Simulation summary

We ran GW (G0W0@LDA) on cubic tungsten(VI) oxide (+2% [001] uniaxial strain) and found that its calculated band gap is 1.12 eV. When unstrained WO3 (phase not stated) is measured, the band gap is 2.8 eV (indirect, approximate).

We ran DFT (PBEsol) on purple plague (AuAl2) (space group Fm-3m) and found that its Debye temperature from elastic wave velocities is 296.1 K. In the lab, it shows a Debye temperature of 192 K (from 197Au recoil-free fraction, Mössbauer recoil-free fraction).